Simulation summary

RbFeSiO4 in P31c, start: r²SCAN by spin-polarised G₀W₀@r²SCAN => E(lowest empty d) − E_CBM (G0W0, r2SCAN starting point) 0.00 eV
CuCr4VS8 in F-43m, start: r²SCAN by spin-polarised G₀W₀@r²SCAN => E(lowest empty d) − E_CBM (G0W0, r2SCAN starting point) 0.00 eV
LiBi2OsO6 in R3, No. 146, start: r²SCAN by spin-polarised G₀W₀@r²SCAN => E(lowest empty d) − E_CBM (G0W0, r2SCAN starting point) 0.00 eV
La2CuO4 in Cmce, start: r²SCAN by spin-polarised G₀W₀@r²SCAN => E(lowest empty d) − E_CBM (G0W0, r2SCAN starting point) 0.00 eV